According to transition-state theory on optB88-vdW//r2SCAN+rVV10, H2 adsorbed on methylated amorphous SiO2 (a model of SiOCH), with 2.8 Si-CH3 and 1.4 OH per nm², carrying the product of O-H* + Ru(C6H6)(chd) → O-Ru(C6H6)(chd·H)* (1.45 nm² cell, gas at 10 Pa) (remark: not checked against measurements; one patch of a glass that a learned potential made; the slab may have a lower form) has a lg θeq for molecular adsorption at 250 °C, with no reactions considered of -7.6.
At the transition-state theory on optB88-vdW//r2SCAN+rVV10 level, H2 adsorbed on a full inhibitor layer of ethanol (bound by EtOH + OH* → C2H5O* + H2O; 4.1 per nm²) on amorphous TiO2 with 4.1 OH per nm² (1.46 nm² cell, gas at 10 Pa) (remark: r2SCAN+rVV10 missed its lab check on layers' densities and losses; one patch of a glass that a learned potential made) shows a lg θeq for molecular adsorption at 250 °C, with no reactions considered of -7.3.
At the transition-state theory on HSE06-D3(BJ)//r2SCAN+rVV10 level, SiHCl3 adsorbed on 2×1-reconstructed Si(100) with both atoms of each dimer terminated by one H apiece (1.18 nm² cell, gas at 10 Pa) (remark: not checked against measurements) shows a lg θeq for molecular adsorption at 250 °C, with no reactions considered of -8.3.
According to transition-state theory on r2SCAN+rVV10, bis(cyclopentadienyl)dihydridomolybdenum adsorbed on a full inhibitor layer of acetylacetone (enol) (bound by Hacac → C5H7O2* + ½ H2; 3.4 per nm²) on pristine (100) surface of TiN (1.78 nm² cell, gas at 10 Pa) (remark: not checked against measurements; with estimated vibrations) has a lg θeq for molecular adsorption at 250 °C, with no reactions considered of -8.5.
At the transition-state theory on r2SCAN+rVV10 level, bis(ethylcyclopentadienyl)ruthenium adsorbed on a full inhibitor layer of ethanol (bound by EtOH + OH* → C2H5O* + H2O; 4.7 per nm²) on a-Ta2O5 slab with 4.7 surface OH per nm² (1.27 nm² cell, gas at 10 Pa) (remark: not checked against measurements; one patch of a glass that a learned potential made; the slab has a lower form; with estimated vibrations) shows a lg θeq for molecular adsorption at 250 °C, with no reactions considered of -9.1.
At the transition-state theory on rev-vdW-DF2//r2SCAN+rVV10 level, MoCl5 adsorbed on a full inhibitor layer of acetylacetone (enol) (bound by Hacac → C5H7O2* + ½ H2; 2.4 per nm²), less one molecule per cell, on bare Pt(111) (1.67 nm² cell, gas at 10 Pa) (remark: not checked against measurements; its electronic state is in doubt; with estimated vibrations) shows a lg θeq for molecular adsorption at 400 °C, with no reactions considered of 0.0.
According to transition-state theory on rev-vdW-DF2//r2SCAN+rVV10, HfCl4 adsorbed on a full inhibitor layer of acetic acid (bound by AcOH + OH* → C2H3O2* + H2O; 4.1 per nm²), less one molecule per cell, on amorphous MoO3 with an OH density of 4.1 nm⁻², as a model of native Mo oxide (1.46 nm² cell, gas at 10 Pa) (remark: not checked against measurements; a better pose may have been missed; a structure isn't fully relaxed; one patch of a glass that a learned potential made; the reference layer relaxed to a lower form; with estimated vibrations) has a lg θeq for molecular adsorption at 250 °C, with no reactions considered of -5.5.
At the transition-state theory on r2SCAN+rVV10 level, MoCl5 adsorbed on a full inhibitor layer of pivalic acid (bound by tBuCOOH + NH2* → C5H9O2* + NH3; 3.4 per nm²) on a-Si3N4 with 4.3 NH2/nm² and 4.3 NH/nm² (1.16 nm² cell, gas at 10 Pa) (remark: not checked against measurements; one patch of a glass that a learned potential made; the slab has a lower form; with estimated vibrations) shows a lg θeq for molecular adsorption at 400 °C, with no reactions considered of -9.6.